TlBa2FeO5 (space group Cmc2_1, #36) was studied in r²SCAN+U, where its distance to the next valence band of its spin equals 0.00 eV.
Within r²SCAN+rVV10, C24H40CoN2Si2 (space group P-1) is found to have a field gradient Vzz (N) of -10.9 ×10²¹ V/m², a field gradient's asymmetry (N) of 0.01, a quadrupole coupling size (N) of 5.37 MHz, a highest NQR line (N) of 4.04 MHz, a field gradient Vzz (Co) of -13.6 ×10²¹ V/m² and a field gradient's asymmetry (Co) of 0.75.
ThSiTe (space group I4/mmm, #139) was studied in r²SCAN+rVV10, where its absorption of a small sphere in water (400 to 700 nm) equals 8.4 μm²/μm³ and its absorption of a small sphere in water (700 to 1350 nm) equals 8.1 μm²/μm³.
Cs2AgCrI6 (space group Fm-3m, #225) was studied in HSE06, where its sizes of the largest moments within atomic spheres (Cr) equals 3.30 μB.